{"compound": "La4PAsSb2", "space_group": "#10", "method": "DFT-r2SCAN", "calculated energy gap [eV]": 0.00}
{"compound": "ordered ScP0.25Sb0.75", "space_group": "#65", "method": "MACE-MPA-0 (machine-learned potential)", "Hill shear modulus [GPa]": 42.08, "polycrystalline Young's modulus (Hill) [GPa]": 105.4, "Hill-averaged Poisson ratio": 0.253, "longitudinal sound speed in the polycrystalline material [km s⁻¹]": 5.029, "v_t (polycrystal) [km s⁻¹]": 2.894, "Debye temperature from elastic constants [K]": 332.6}